Simulation summary

| compound | symmetry | system | theory | remark | conduction-band effective mass [m_e] |
|---|---|---|---|---|---|
| In3ScN4 | Pc | - | r2SCAN | - | 0.18 |
| SrAlGeH | P3m1 | - | PBEsol | - | 0.22 |
| Sr3SO6 | - | sheet | GLLB-SC | - | 0.63 |
| In₃GaP₄ | Pmm2 | (001) in-plane biaxial strain of +1.5% | PBE+D3(BJ) | - | 0.06 |
| Ca₂AsH | P6̄m2 | under an applied pressure of 6 GPa | LAK | - | 1.45 |
| orthorhombic magnesium silicon nitride | - | - | WC | - | 0.35 |
| MgTiGeO₅ | Amm2 | - | PBEsol | - | 1.03 |
| Zn₂SiGeAs₄ | Pc | - | MS2 | doubtful | 0.27 |